According to r2SCAN, a neutral missing N atom (v_N) in ordered Hf0.25Zr0.75N (space group No. 166) (N-rich chemical potentials) has an energy of formation of 3.5 eV.

According to r2SCAN, a neutral missing N atom (v_N) in wurtzite-derived ZnSiN2 (N-rich chemical potentials) has an energy of formation of 5.4 eV.

According to r2SCAN, a neutral missing Rh atom (v_Rh) in ScRh2Cd (space group No. 225) (Rh-rich chemical potentials) has an energy of formation of 1.0 eV.

According to r2SCAN, a neutral missing N atom (v_N) in ordered Hf0.75Zr0.25N (space group No. 194) (N-rich chemical potentials) has an energy of formation of 3.5 eV.

According to r2SCAN, a neutral missing N atom (v_N) in Li2Mn4N3 (space group No. 14) (N-rich chemical potentials) has an energy of formation of 1.6 eV.

At the r2SCAN level, a neutral missing N atom (v_N) in ordered Hf0.5Ti1.5N (space group No. 38) (N-rich chemical potentials) shows an energy of formation of 4.3 eV.

According to HSE06+D3, a neutral missing S atom (v_S) in TiS3 (space group No. 11) (S-rich chemical potentials) has an energy of formation of 0.6 eV.

At the r2SCAN level, a neutral missing Sr atom (v_Sr) in Sr3Cu4Ag4 (space group No. 71) (Sr-rich chemical potentials) shows an energy of formation of 2.5 eV.

According to r2SCAN, a neutral Cd vacancy in CdBeS2 (space group Pna21) (Cd-rich) has an energy of formation of 4.2 eV.

According to HSE06, a neutral missing O atom (v_O) in Ag2TiTeO6 (space group No. 146) (O-rich chemical potentials) has an energy of formation of 2.1 eV.

At the r2SCAN level, a neutral missing S atom (v_S) in ordered AgTe0.5S0.5 (space group No. 36) (S-rich chemical potentials) shows an energy of formation of 0.3 eV.

According to r²SCANh, a neutral missing Pt atom (v_Pt) in Ca2Pt3Si (space group No. 166) (Pt-rich chemical potentials) has an energy of formation of 2.4 eV.